OH-terminated α-cristobalite SiO2(101) with 4.9 single Si-OH groups per nm², band of the bend of OH bonded to Si (mixed with the Si-O stretch of OH bonded to Si; motion of the slab's own bonds; the lower in wavenumber of 2 such; one mode per cell) at the reacting site before the step Zn-O-H* + Hf(NMe2)4 → Zn-O-Hf(NMe2)3* + HNMe2 (earlier: ZnMe2 binds at O-H and loses Me as CH4, then H2O replaces the grafted group's Me with OH, releasing CH4), 1.6 nm² cell by PBEsol (remark: not checked against measurements) -> integrated IR absorption intensity per cell, polarised along the surface normal 15 km/mol